Simulation summary

When the band of the C-C stretch of CH3 bonded to C (mixed with the N-C stretch of CH2 bonded to C and N; rock of CH3 bonded to C; the lower in wavenumber of 2 such; one mode per cell) at the reacting site before the step O-H* + O-Hf(NEtMe)3* → (O)2Hf(NEtMe)2* + HNEtMe (earlier: Hf(NEtMe)4 binds at O-H and loses NEtMe as HNEtMe) on amorphous SiO2 with 4.1 OH/nm² (in-plane cell area of 1.5 nm²) is calculated with r²SCAN+rVV10 (remark: such values missed their lab check in r2SCAN+rVV10; one small patch, and a learned potential made the glass), the vibrational frequency in the harmonic approximation is 892 cm^-1 and the harmonic wavenumber with deuterium substituted for hydrogen is 740 cm^-1.